| compound | case | method | remark | solute segregation energy to the energetically preferred site from a substitutional site in bulk RuAl (negative if bound) [eV] |
|---|---|---|---|---|
| P substituting for Ru at the Σ9 (221)[1-10] symmetric tilt grain boundary in CsCl-type RuAl | one solute atom per 0.80 nm² | RPBE | not checked against measurements | -1.73 |